Computed values

Crystal & System & Functional & Remark & Effective coordination number (ECoN) of cation layer 7 from the positive polar face & Effective coordination number (ECoN) of cation layer 8 from the positive polar face \\
\hline
vacuum-separated HfO$_{2}$ (101) slab containing 8 cation planes and constructed from the non-centrosymmetric orthorhombic structure (space group Pca2_1) & polarization along c, per 36 Å² cell: 4 H$_{2}$O on each side, 1 H⁺ removed from the positive side and added to the negative side & r2SCAN+rVV10 & not checked against measurements & 6.9 & 6.6 \\